| Crystal | System | Functional | Remark | Result |
|---|---|---|---|---|
| amorphous multicomponent oxide with In, Ga and Zn cations in a mole ratio of 3:1:1 | In atom (neighbours O at 2.11, 2.12, 2.17, 2.18 and 2.22 Å; nearest metal Ga at 3.00 Å; 2.24 Å from the defect) at an O vacancy (charge +1; the missing O was bonded to 4 In; nearest metals In at 2.1 Å, In at 2.2 Å, In at 2.6 Å, In at 2.6 Å and In at 3.7 Å) | r²SCAN | a learned potential made the glass; the structure isn't a minimum in HSE06; it may ionize in a larger cell; this form is never the stable one in HSE06 | site-projected s spin magnetisation (PAW sphere) 0.027 electrons; np↑ − np↓ within the atomic PAW sphere 0.018 electrons; atomic d spin population ρd within the PAW radius 0.005 electrons |
| amorphous indium zinc oxide with an atomic In:Zn ratio of 1:1 | In atom (neighbours O at 2.12, 2.15, 2.19, 2.26 and 2.32 Å; nearest metal Zn at 3.04 Å; 2.18 Å from the defect) with the most spin in its sphere at an O vacancy (charge +1; the missing O was bonded to 2 In and 3 Zn; nearest metals Zn at 1.9 Å, In at 2.2 Å, Zn at 2.4 Å, Zn at 2.6 Å and In at 2.6 Å) | LAK on r²SCAN geometries | a learned potential made the glass; it may ionize in a larger cell; this form is never the stable one in HSE06 | site-projected s spin magnetisation (PAW sphere) 0.062 electrons; np↑ − np↓ within the atomic PAW sphere 0.054 electrons; atomic d spin population ρd within the PAW radius 0.008 electrons |
| non-crystalline InGaZnO4 | Zn atom (neighbours O at 1.88, 1.92, 1.96 and 2.02 Å; H at 1.98 Å; nearest metal Zn at 3.04 Å; 1.98 Å from the defect) at interstitial H (charge 0; as H on metal; nearest metals Zn at 2.0 Å, Ga at 2.3 Å, Ga at 2.5 Å, Zn at 2.6 Å and Zn at 2.7 Å) | LAK on r²SCAN geometries | a learned potential made the glass; the structure isn't a minimum in HSE06; this form is never the stable one in HSE06 | site-projected s spin magnetisation (PAW sphere) -0.012 electrons; np↑ − np↓ within the atomic PAW sphere -0.008 electrons; atomic d spin population ρd within the PAW radius 0.058 electrons |
| amorphous multicomponent oxide with In, Ga and Zn cations in a mole ratio of 5:1:6 | O atom (neighbours Zn at 1.90 Å (which has 4 O), In at 2.05 Å (5 O), In at 2.14 Å (6 O); 2.43 Å from the defect) at an O vacancy holding two H (charge +1; as two H on metals; the missing O was bonded to 2 In and 1 Ga; nearest metals Ga at 1.7 Å, In at 2.1 Å, Zn at 3.1 Å, In at 3.3 Å and Zn at 3.3 Å) | LAK on r²SCAN geometries | a learned potential made the glass; the structure isn't a minimum in HSE06; this form is never the stable one in HSE06 | site-projected s spin magnetisation (PAW sphere) 0.005 electrons; np↑ − np↓ within the atomic PAW sphere 0.134 electrons |
| amorphous gallium zinc oxide with an atomic Ga:Zn ratio of 5:1 | O atom (neighbours Ga at 1.83 Å (which has 4 O), Ga at 1.88 Å (4 O), Ga at 1.94 Å (3 O); 2.7 Å from the defect) at an O vacancy (charge +1; the missing O was bonded to 3 Ga; nearest metals Ga at 1.8 Å, Ga at 1.9 Å, Ga at 2.9 Å, Zn at 3.7 Å and Ga at 3.7 Å) | LAK on r²SCAN geometries | a learned potential made the glass; this form is never the stable one in HSE06 | site-projected s spin magnetisation (PAW sphere) 0.010 electrons; np↑ − np↓ within the atomic PAW sphere 0.047 electrons |
| amorphous indium zinc oxide with an atomic In:Zn ratio of 5:1 | Zn atom (neighbours O at 1.88, 1.98, 1.98 and 2.05 Å; H at 1.75 Å; nearest metal In at 2.91 Å; 1.75 Å from the defect) at interstitial H (charge 0; as H on metal; nearest metals Zn at 1.7 Å, In at 2.1 Å, In at 3.0 Å, In at 3.1 Å and In at 3.2 Å) | r²SCAN | a learned potential made the glass; the structure isn't a minimum in HSE06; this form is never the stable one in HSE06 | site-projected s spin magnetisation (PAW sphere) -0.016 electrons; np↑ − np↓ within the atomic PAW sphere -0.011 electrons; atomic d spin population ρd within the PAW radius 0.101 electrons |
| non-crystalline Ga2O3 | Ga atom (neighbours O at 1.81, 1.87, 1.97 and 2.17 Å; nearest metal Ga at 2.98 Å; 1.86 Å from the defect) at an O vacancy (charge +1; the missing O was bonded to 3 Ga; nearest metals Ga at 1.7 Å, Ga at 1.9 Å, Ga at 2.5 Å, Ga at 3.0 Å and Ga at 3.5 Å) | HSE06 on r²SCAN geometries | a learned potential made the glass; this form is never the stable one in HSE06 | site-projected s spin magnetisation (PAW sphere) 0.034 electrons; np↑ − np↓ within the atomic PAW sphere 0.061 electrons; atomic d spin population ρd within the PAW radius 0.014 electrons |
| amorphous multicomponent oxide with In, Ga and Zn cations in a mole ratio of 1:4:1 | Ga atom (neighbours O at 1.90, 1.93, 1.93, 1.98 and 2.02 Å; nearest metal Ga at 2.97 Å; 3.43 Å from the defect) at interstitial H (charge 0; as H on metal; nearest metals Zn at 2.0 Å, Ga at 2.1 Å, Ga at 2.6 Å, Ga at 2.9 Å and Ga at 3.2 Å) | LAK on r²SCAN geometries | a learned potential made the glass; this form is never the stable one in HSE06 | site-projected s spin magnetisation (PAW sphere) -0.001 electrons; np↑ − np↓ within the atomic PAW sphere -0.001 electrons; atomic d spin population ρd within the PAW radius 0.000 electrons |
| amorphous In-Ga-Zn oxide (In:Ga:Zn = 3:1:2) | In atom (neighbours O at 2.08, 2.10, 2.13, 2.21, 2.35 and 2.56 Å; nearest metal Zn at 3.08 Å; 3.9 Å from the defect) at interstitial H (charge 0; as H on metal; nearest metals Zn at 1.7 Å, Zn at 1.9 Å, Zn at 2.7 Å, In at 3.0 Å and Zn at 3.1 Å) | LAK on r²SCAN geometries | a learned potential made the glass; the structure isn't a minimum in HSE06; this form is never the stable one in HSE06 | site-projected s spin magnetisation (PAW sphere) 0.002 electrons; np↑ − np↓ within the atomic PAW sphere 0.004 electrons; atomic d spin population ρd within the PAW radius 0.002 electrons |
| amorphous multicomponent oxide with In, Ga and Zn cations in a mole ratio of 1:1:2 | Ga atom (neighbours O at 1.87, 1.87 and 1.87 Å; nearest metal Ga at 2.90 Å; 1.61 Å from the defect) with the most spin in its sphere at an O vacancy (charge +1; the missing O was bonded to 2 Ga and 1 Zn; nearest metals Ga at 1.6 Å, Ga at 2.0 Å, Zn at 2.3 Å, Zn at 3.5 Å and Ga at 3.6 Å) | LAK on r²SCAN geometries | a learned potential made the glass; this form is never the stable one in HSE06 | site-projected s spin magnetisation (PAW sphere) 0.095 electrons; np↑ − np↓ within the atomic PAW sphere 0.106 electrons; atomic d spin population ρd within the PAW radius 0.003 electrons |
| amorphous In-Ga-Zn oxide (In:Ga:Zn = 2:1:1) | In atom (neighbours O at 2.14, 2.19, 2.20, 2.22, 2.31 and 2.34 Å; nearest metal In at 3.30 Å; 4.3 Å from the defect) at an O vacancy (charge +1; the missing O was bonded to 3 In and 1 Zn; nearest metals In at 1.9 Å, Zn at 2.2 Å, In at 2.3 Å, In at 2.4 Å and Ga at 3.3 Å) | HSE06 on r²SCAN geometries | a learned potential made the glass; this form is never the stable one in HSE06 | site-projected s spin magnetisation (PAW sphere) 0.003 electrons; np↑ − np↓ within the atomic PAW sphere 0.002 electrons; atomic d spin population ρd within the PAW radius 0.001 electrons |
| amorphous In-Ga-Zn oxide (In:Ga:Zn = 1:3:2) | O atom (neighbours Ga at 1.79 Å (which has 4 O), Zn at 1.88 Å (4 O), Zn at 1.97 Å (4 O); 2.54 Å from the defect) at interstitial H (charge 0; as H on metal; nearest metals Zn at 1.8 Å, Ga at 2.4 Å, Ga at 2.6 Å, Ga at 3.1 Å and Ga at 3.3 Å) | LAK on r²SCAN geometries | a learned potential made the glass; this form is never the stable one in HSE06 | site-projected s spin magnetisation (PAW sphere) 0.004 electrons; np↑ − np↓ within the atomic PAW sphere 0.103 electrons |